compound; symmetry; case; method; remark; result
corundum Al2O3; -; diffusion of interstitial Mo, q=+3, unpaired electrons: 3; r2SCAN meta-GGA; "1 of the search's elastic bands or relaxations gave no result, which could hide a lower path; this method missed its lab check"; diffusion barrier along [0 0 1] 3.73 eV
Ag1 Cd1 In1 S3; Cm; Mn_In center; r2SCAN+rVV10 with HSE06 band edges; -; "number of unpaired electrons in the 0 charge state 4; number of unpaired electrons in the -1 charge state 5"